PBE0-D3(BJ)//ωB97X-D3(BJ) gives Cl⁺ fragment ion production via e⁻ + RhCl₂Br → RhClBr + Cl⁺ + 2e⁻ in the gas phase (remark: not checked against measurements; a ground state's spin is unsure) a thermochemical threshold at 0 K of 15.06 eV. r2SCAN-D4//ωB97X-D3(BJ) gives the dissociative (e,2e) ionization of gas-phase CH$_3$CF$_2$CH$_3$ to CH$_3$⁺ and neutral CH$_3$CF$_2$ (parent molecule: 2,2-difluoropropane) a thermochemical threshold at 0 K of 13.84 eV. B2GP-PLYP-D3(BJ)//ωB97X-D3(BJ) predicts that the gas-phase dissociative electron attachment e⁻ + SiMe(NEt2) → Si(NEt2) + CH3⁻ (remark: not checked against measurements) has a thermochemical threshold at 0 K of 3.04 eV. B2GP-PLYP-D3(BJ)//ωB97X-D3(BJ) gives the gas-phase dissociative ionization e⁻ + Hf(NMe2)4 → Hf(NMe2)3 + NMe2⁺ + 2 e⁻ (remark: not checked against measurements; a ground state's spin is unsure; the ion is taken intact, though it has a lower isomer) a thermochemical threshold at 0 K of 13.00 eV. PBE0-D3(BJ)//ωB97X-D3(BJ) gives the gas-phase ion-pair formation e⁻ + RuCpCl → RuCp⁺ + Cl⁻ + e⁻ (remark: not checked against measurements) a thermochemical threshold at 0 K of 7.10 eV. ωB97M-V//ωB97X-D3(BJ) gives the gas-phase DEA reaction CoF$_3$ + e⁻ → CoF$_2$⁻ + F (remark: not checked against measurements) a thermochemical threshold at 0 K of 0.96 eV. B2GP-PLYP-D3(BJ)//ωB97X-D3(BJ) gives the gas-phase dissociative electron attachment e⁻ + Rh(NH2) → Rh⁻ + NH2 (remark: not checked against measurements; an atom's spin-orbit lowering may be too small) a thermochemical threshold at 0 K of 1.52 eV. PBE0-D3(BJ)//ωB97X-D3(BJ) predicts that the gas-phase dissociative ionization e⁻ + GeMeI → GeI⁺ + CH3 + 2 e⁻ (remark: not checked against measurements) has a thermochemical threshold at 0 K of 9.82 eV. r2SCAN-D4//ωB97X-D3(BJ) gives the gas-phase dissociative electron attachment e⁻ + PhCHO → Ph⁻ + HCO (parent molecule: benzaldehyde) (remark: not checked against measurements) a thermochemical threshold at 0 K of 3.13 eV. B2GP-PLYP-D3(BJ)//ωB97X-D3(BJ) gives the gas-phase dissociative ionization e⁻ + BBr3(NCMe) → BBr3⁺ + MeCN + 2 e⁻ (NCMe: acetonitrile) (remark: not checked against measurements) a thermochemical threshold at 0 K of 10.81 eV. PBE0-D3(BJ)//ωB97X-D3(BJ) predicts that the gas-phase dissociative electron attachment e⁻ + ZnCpCl → ZnCl + Cp⁻ (remark: not checked against measurements) has a thermochemical threshold at 0 K of 1.08 eV. PBE0-D3(BJ)//ωB97X-D3(BJ) gives the gas-phase dissociative ionization e⁻ + AsH(OMe) → As(OMe)⁺ + H + 2 e⁻ (remark: not checked against measurements) a thermochemical threshold at 0 K of 10.84 eV.